Computed values

| Crystal | Space group | System | Functional | Theoretical energy gap [eV] |
|---|---|---|---|---|
| TiZrHf2Si4 | Pm | ε_biax = +1.5% in the (100) plane | PBEsol | 0.00 |
| LuF3 | P-3m1 | - | PBEsol | 6.50 |